Calculated properties

Within rev-vdW-DF2, B6NP5 (space group #189) (remark: doubtful: the cell and its end members may not have kept one structure) is found to have a ΔE_mix vs. P63/mmc BN and P63/mmc BP of 145.5 meV per atom.
B3N2P (space group #63) was studied in GFN1-xTB (tight binding) (remark: doubtful: the cell and its end members may not have kept one structure), where its ΔE_mix vs. P63/mmc BN and P63/mmc BP equals 194.8 meV per atom.